Calculated properties

compound	system	functional	remark	adsorbed-product state energy with respect to the isolated reactants [eV]	overall reaction energy, separated reactants to separated products [eV]
amorphous Al2O3 with 7.2 OH/nm²	reaction O-H* + MoOCl4 → O-MoOCl3* + HCl at a full inhibitor layer of bis(dimethylamino)dimethylsilane (bound by SiMe2(NMe2)2 + H* → SiC4H12N* + C2H7N; 1.8 per nm²), less one molecule per cell,, 1.11 nm² cell	HSE06-D3(BJ)//r²SCAN+rVV10	not checked against measurements; one patch of a glass that a learned potential made; other bonds change too; the slab has a lower form	-1.93	-1.57